With r2SCAN meta-GGA, we obtain for the Al7Mg5O16(100) surface (P2/m) (terminated by half a layer of O, with Mg2Al2O4, 2 O, 2 Al, 2 O, Mg2Al2O4, 2 O and MgAl beneath) a work function Φ of 6.37 eV.
Calculations on the RuTaSb(100) surface (F-43m) (terminated by half a layer of Ru, with TaSb beneath, from the bulk band edges) with r2SCAN meta-GGA yield an E_vac − E_VBM of 4.37 eV.
Calculations on the (110) surface plane of Bi2Pt2O7 (bismuth platinate) (Fd-3m) (BiPtO3-terminated, with 2 O beneath) with r2SCAN meta-GGA yield a work function Φ of 5.15 eV.
Calculations on S replacing P (SP) in Ca3Ge2P4 (P2_1/c) (crystallographic site 4e, x/a = 0.0, y/b = 0.56, z/c = 0.75) with DD-RSH-CAM (remark: further charges may be stable) yield an ε(+1/−1) − Ev of 1.39 eV and an Ec − ε(+1/−1) of 0.08 eV.